We ran PBEsol on MgPtPdAl [F-43m] and found that its resistivity ρ at 300 K is 7 micro-ohm cm.
We ran PBEsol on tetragonal La2Ru4ZnGe3 [P-4m2, tetragonal] and found that its mean atomic volume is 18 Å3/atom.
We ran r²SCAN on tetragonal LiCuAl2Se4 [I-42m, tetragonal] and found that its conduction-band effective mass is 0.21 m_0.
We ran PBEsol on rhombohedral Hg2Zn3SeTe4 [R3m, rhombohedral] and found that its B0 is 48 GPa.
When tetragonal Zn2GeSiAs4 [I-4, tetragonal] is calculated with r²SCAN, the hole conductivity effective mass (directional harmonic mean) is 0.163 m_0.
We ran HSE06 on orthorhombic WNi2 [Immm, orthorhombic] and found that its heat of formation is 0.1 eV/atom.
We ran HSE06 on MgCdSSe [P3m1] and found that its mean atomic volume is 26 Å3/atom.
When In2Al5As7 [I-4m2] is calculated with r²SCAN, the heat of formation is -0.6 eV/atom.
We ran r²SCAN on rhombohedral BaTiO3 (uniaxial strain ε = -1.6% along [1-100]) and found that its lowest optical-branch frequency at the BZ center (negative for an imaginary mode) is 131.6 cm-1.
We ran PBEsol on InAlSe2 [Pnma] (remark: without LO-TO splitting) and found that its highest phonon wavenumber at q = 0 (without LO–TO splitting) is 447 cm-1.
We ran HSE12s on tetragonal Ag4Pd4Ge [I4/mmm, tetragonal] and found that its computed energy gap is 0.0 eV.
When tetragonal Zr2Ti2PbP [I4mm, tetragonal] is calculated with PBEsol, the B0 is 132 GPa.